gas-phase reaction cyclo[CH2CHCHCH2CHCHCHCH] → cyclo[CCCH2CHCHCH2CHCH] + H2
functional: r²SCAN+rVV10//PBE0-D3(BJ)
remark: not checked against measurements
ΔrH(298 K): 225.8 kJ mol⁻¹

GaAs (gallium arsenide), As monovacancy (V(As)), charge -1, atom: As with 4 Ga at 2.44 to 2.49 Å, 4.0 Å from the defect
functional: r²SCAN ΔSCF
remark: such values missed their lab check; one k-point can split like atoms by about 0.3 eV
As 3d core-electron binding energy shift (ΔCEBE) relative to the pristine lattice: -0.39 eV
initial-state contribution to the As 3d core-level shift relative to the perfect crystal: -0.33 eV
ΔEB(As 3d) due to final-state effects (vs. the pristine host): -0.06 eV

amorphous organosilicate dielectric (SiCOH) averaging 0.67 methyl groups per silicon atom (simulated as Si₂₇C₁₈O₄₅H₅₄), one Cl2 molecule
functional: transition-state theory on r²SCAN on r²SCAN+rVV10 geometries
remark: not checked against measurements; the glass is a bond-switching model; may hold only below about 10^5 Pa; for the intact gas, which may also react with the glass; uncertain by an order of magnitude or more; a real film may be far more permeable; in some cells a lower path may be missing, or the top is approximate, as no saddle converged, or what the saddle joins is unconfirmed
log10 of the permeation coefficient in mol/(m·s·Pa) (low-pressure limit, 25 °C, median of 5 cells): -28.4

monoclinic (P21/c) Hf0.5Zr0.5O2 with La on 6.25% of the cation sites, Y on 6.25% of the cation sites and compensating vacancies on 3.12% of the O sites, stress-free, one quasi-random Hf14Zr14La2Y2O62 cell
functional: r2SCAN
remark: not checked against measurements
min(apc, bpc, cpc): 5.176 Å
intermediate edge length of the pseudocubic cell: 5.246 Å
longest edge of the pseudocubic cell: 5.336 Å

amorphous mixed oxide of indium, gallium and zinc in the atomic proportions 1:1:2, O atom (bonded to 1 Ga and 2 Zn; 3.68 Å from the defect) at an O vacancy (charge +2; the missing O was bonded to 2 In and 1 Ga; nearest metals In at 2.2 Å, Ga at 2.5 Å, In at 2.5 Å, Zn at 3.4 Å and In at 3.9 Å)
functional: r2SCAN
remark: not checked against measurements; a learned potential made the glass; includes a lasting rearrangement of the glass; without the cell's charged background, about 0.2 eV higher per unit of positive charge; with the core hole its sign may differ
initial-state O 1s core-level binding energy shift relative to the O average in the defect-free film: -0.11 eV
O 1s binding energy shift without final-state effects, relative to the same atom in the absence of the defect: 0.18 eV

amorphous indium-gallium oxide (1:2 In:Ga), O atom (bonded to 1 In and 2 Ga; to 1 In and 3 Ga without the defect; 3.02 Å from the defect) at interstitial H (charge +1; as a hydroxyl; nearest metals Ga at 2.4 Å, Ga at 2.4 Å, Ga at 2.7 Å, Ga at 2.8 Å and Ga at 3.0 Å)
functional: r2SCAN
remark: such values missed their lab check; a learned potential made the glass; includes a lasting rearrangement of the glass
¹⁷O quadrupolar coupling constant C_Q: -2.78 MHz
EFG tensor asymmetry: 0.25

low quartz (SiO₂), C interstitial (Cᵢ), defect charge -2, C1 point symmetry
functional: PBEsol at r²SCAN's lattice
C–O bond length at the defect: 1.439 Å

breakup of the free Sn(OH)⁺ cation into a neutral Sn atom and the fragment ion OH⁺
functional: ωB97M-V//ωB97X-D3(BJ)
remark: not checked against measurements; an atom's spin-orbit lowering may be too small
dissociation energy at 0 K: 10.01 eV

ZrN [Fm-3m], Pt migration by the interstitial mechanism
functional: r2SCAN
platinum Bader net charge in the minimum-energy state: -1.44 e
magnetic moment of Pt in the lowest-energy state: 0.0 Bohr magnetons
ground-state relaxation volume: 27.7 Å3
shortest Pt–N interatomic distance in the most stable configuration: 2.02 Å
shortest Pt–Zr interatomic distance in the most stable configuration: 2.45 Å

Zn(C₂H₅)₂* dissociation into Zn(C₂H₅)* and C₂H₅* on F-precovered Mo(110) (10.7 F/nm²), slab cell with a surface area of 1.12 nm²
functional: RPBE//rev-vdW-DF2
remark: the layer has a lower arrangement that the search missed; the layer rearranges into a higher form than its reference, and a lower one may exist; no saddle, as the path falls straight to the products
Ea,app along the proposed path (gas-phase reactant as reference): 0.16 eV

interstitial H2O (molecular or as 2 OH) in a-In-Ga-Zn-O with In:Ga:Zn = 1:3:6, charge 0, as two hydroxyls, with O bonded to Zn at 1.96 Å, Zn at 2.01 Å, Zn at 2.08 Å, and O bonded to Zn at 1.96 Å, Zn at 1.97 Å
functional: r2SCAN
remark: a learned potential made the glass
highest local vibrational mode frequency of the defect (harmonic, frozen host): 3731 cm-1
mean QTAIM charge of those O atoms: -1.28 e

bare ruthenium(0001), tetrakis(ethylmethylamido)hafnium adsorbed on a full inhibitor layer of butylphosphonic acid (bound by BuPO3H2 → PC4H10O3* + ½ H2; 5.7 per nm²), less one molecule per cell,, in-plane cell area 1.57 nm²
functional: optB88-vdW//r²SCAN+rVV10
remark: not checked against measurements; the reference layer relaxed to a lower form
molecular adsorption energy, E(surface + molecule) − E(surface) − E(molecule): -0.94 eV

a-Si₄O₅N₂, reaction Si-N + HF → Si-F + H-N of one molecule with one Si-N bond, N bound to 3 Si is displaced from Si with 2 O and 2 N ligands, at a single representative 1.73 Å bond forming Si–N–Si angles of 107° and 129°
functional: r²SCAN+rVV10
remark: this method missed its lab check on reaction energies; a learned potential made the glass; the attacked bond doesn't fully break
ΔrE relative to the infinitely separated molecule and glass, negative if exoergic: 0.28 eV

cubic BAs, Ni at the B position (Ni(B)), q = -1, 2 unpaired spins
functional: r2SCAN
distance between Ni and its nearest As neighbour: 2.20 Å
spring constant for stretching between nickel and the closest arsenic atom: 11.7 eV/Å²
nickel–arsenic separation for the 2nd through 4th closest neighboring arsenic atoms: 2.21 Å
radial force constant kr between Ni and each of the 2nd to 4th closest neighbouring As atoms: 10.6 eV/Å²

loss of one H atom from adsorbed CH₂NH₂ to the surface, forming CH₂NH* and H*, on Al-terminated CuAl₂(001) (θ phase)
functional: rev-vdW-DF2
remark: this method missed its lab check
activation energy from the adsorbed reactant: 0.94 eV

amorphous InGaZnO4, Ga atom (bonded to 4 O at 1.77 to 1.89 Å), defect-free, quenched sample 8
functional: LAK on r²SCAN geometries
remark: such values missed their lab check; a learned potential made the glass
nuclear quadrupole coupling constant C_Q of ⁷¹Ga: -27.7 MHz

gaseous AlHCl2, name: dichlorohydridoaluminium
functional: PBE0-D3(BJ)//ωB97X-D3(BJ)
first vertical ionization energy: 11.48 eV
adiabatic ionisation potential (AIP): 10.93 eV

bare TiSi₂(001) in the C54 phase, reaction [C2H6N]* + Ru(tmm)(CO)3 → [C2H6N]Ru(tmm)(CO)2* + CO (Ru(tmm)(CO)3 = tricarbonyl(trimethylenemethane)ruthenium) at a full inhibitor layer of bis(dimethylamino)dimethylsilane (bound by SiMe2(NMe2)2 → SiC4H12N* + C2H6N*; 1.3 per nm²), supercell area 1.57 nm², p_gas = 10 Pa
functional: transition-state theory on optB88-vdW//r²SCAN+rVV10
remark: not checked against measurements; a higher saddle may lie on the way; from a constrained structure, not a true saddle; the constraint may raise the top; the slab has a lower form; the true top may be higher; with estimated vibrations
log10 of the net rate per site in s⁻¹ at 150 °C, for this reaction in the absence of competing ones: -31.1
log10 of the net rate per site in s⁻¹ at 250 °C, for this reaction in the absence of competing ones: -25.6
log10 of the net rate per site in s⁻¹ at 350 °C, for this reaction in the absence of competing ones: -21.8

amorphous mixed oxide of indium, gallium and zinc in the atomic proportions 1:3:2, O atom (bonded to 2 Ga and 1 Zn at 1.84 to 2.01 Å) (the higher in coupling of 2 such), defect-free, melt-quenched sample 2
functional: r2SCAN
remark: such values missed their lab check; a learned potential made the glass
¹⁷O quadrupolar coupling constant C_Q: 5.03 MHz
EFG tensor asymmetry: 0.49

initially bare GaN(10-10), after adsorbing 6.1 HF per nm², removal of one surface atom as NH3(g), 0.99 nm² cell
functional: RPBE//r²SCAN+rVV10
remark: not checked against measurements; an upper bound
removal energy at the easiest site found, with any ligands taken from the surface: 4.68 eV

Hf₀.₅Zr₀.₅O₂:Ti (Pca2₁, Ti on 6.25% of cation sites), epitaxial constraint: polar phase (111), biaxial strain -3%, orientation of lowest energy for this phase, 1 SQS, Hf₁₅Zr₁₅Ti₂O₆₄
functional: r²SCAN+rVV10
remark: not checked against measurements
min(apc, bpc, cpc): 4.977 Å
intermediate edge length of the pseudocubic cell: 4.991 Å
longest edge of the pseudocubic cell: 5.169 Å

sinoite (Si₂N₂O), complex of F at the O position and a N monovacancy (F(O)–V(N)), charge +1, spin 1/2, about C1 symmetry, nucleus: O with 2 Si at 1.61 to 1.63 Å, 1.61 Å from the atom with the most spin
functional: PBEsol on HSE06 geometries
remark: this charge is never the stable one
a_iso(¹⁷O): -19.1 MHz
axial component of the ¹⁷O hyperfine tensor, (A∥ − A_iso)/2: -6.25 MHz
¹⁷O quadrupolar coupling constant CQ: -4.93 MHz
∫(ρ↑ − ρ↓) dV over the atom's Voronoi cell: 0.039 electrons

Nb on W's site in free-standing monolayer 2H-WTe2
functional: HSE06
thermodynamically stable charge state with the Fermi level at mid-gap: -1 e
maximum stable defect charge q_max: 0.00 e
most negative stable charge state: -1 e

adsorbed platinum cluster of 3 atoms on single-layer WSe₂, lowest-energy geometry found, no chemical reaction with the support
functional: PBEsol
remark: the same calculation in r2SCAN+rVV10 missed its lab check; the program warned about an electronic state
cohesive energy per atom of the adsorbed cluster, including its bonding to the surface, vs. free atoms (positive = bound): 3.77 eV

Rh(111) with adsorbed RhH(PF₃)
functional: r²SCAN+rVV10//rev-vdW-DF2
remark: the same calculation in rev-vdW-DF2 missed its lab check; a ligand is bound by another atom than usual; the slab's lower magnetic state isn't used
energy of formation from Rh(s), HF(g), PH₃(g) and H₂(g): -2.87 eV

reaction Ir(EtCp)(CO)2* + O* → Ir(cyclo[C(CHCH3)CHCHCHCH])(CO)2* + OH* on Ir(111)
functional: RPBE//rev-vdW-DF2
reaction barrier referenced to the separately adsorbed reactants: 1.14 eV

BN [F-43m], O on N's site, charge +1, no free-carrier scattering, 1e20 defects/cm³
functional: PBEsol (partly with r²SCAN force constants) + T-matrix and Boltzmann transport
remark: the same calculation in r2SCAN missed its lab check on dopants that give free carriers
phonon thermal conductivity at 300 K with the defect's mass mismatch but unchanged force constants: 860 W m⁻¹ K⁻¹

corundum (Al₂O₃), C at the Al position (C(Al)), charge +3, spin 1, about C1 symmetry, nucleus: O with 4 Al at 1.88 to 2.05 Å, 2.41 Å from the atom with the most spin
functional: r²SCAN on HSE06 geometries
¹⁷O quadrupolar coupling constant CQ: -1.93 MHz
∫(ρ↑ − ρ↓) dV over the atom's Voronoi cell: 0.217 electrons

the gas-phase dissociative electron attachment e⁻ + Mo(O)MeCl → Mo(O)Me + Cl⁻
functional: r²SCAN-D4//ωB97X-D3(BJ)
remark: not checked against measurements
thermochemical threshold Eth(0 K): 1.12 eV

amorphous mixed oxide of indium, gallium and zinc in the atomic proportions 3:1:1, In atom (bonded to 6 O; to 5 O without the defect; 2.62 Å from the defect) at interstitial H (charge -1; as a hydroxyl; nearest metals In at 2.6 Å, In at 2.6 Å, In at 3.2 Å, Ga at 3.3 Å and Zn at 3.7 Å)
functional: r2SCAN
remark: such values missed their lab check, which had only other elements; a learned potential made the glass; metals trap two of the electrons, and in HSE06 such forms are almost never as stable as charge +1
quadrupole coupling constant C_Q of ¹¹⁵In: -270 MHz
EFG tensor asymmetry: 0.89

gaseous Si(OSiH3)3(CH2CH3)
functional: ωB97X-D3(BJ)
permanent electric dipole moment (μ): 0.24 D

D513 Cu2Al3(11-20) with one adsorbed Cl atom per cell, surface area per cell: 142 Å²
functional: PBEsol + Boltzmann transport
remark: the same calculation in r2SCAN missed its lab check on pure metals; a wider cell would probably scatter more
1 - p (0 for a specular surface): 0.384
one surface's contribution to (ρ − ρ0)d in a thick film, averaged over all current directions: 10.35 μΩ cm nm
(ρ − ρ_bulk)·d per surface of a thick film, current parallel to [0001]: 13.72 μΩ cm nm
(ρ − ρ_bulk)·d per surface of a thick film, current parallel to [11̄00]: 6.93 μΩ cm nm
cross section for diffuse scattering per defect: 15.3 Å²
added resistivity × thickness versus the clean surface, scaled to one defect per nm²: 4.13 μΩ cm nm